Calculated properties

half-Heusler ZrPdPb [F-43m, cubic] / r2SCAN+rVV10 / bulk modulus 124 GPa / shear modulus 54 GPa / Young's modulus 142 GPa